When BH3 adsorbed on amorphous HfO2 with 6.7 OH per nm² (coverage 0.84 per nm², intact) is calculated with r2SCAN+rVV10 (remark: one small patch, and a learned potential made the glass), the shortest bond from adsorbate H to surface Hf is 2.23 Å, the shortest bond from adsorbate B to surface O is 1.51 Å and the largest change in B-H bond length on adsorption is 0.055 Å.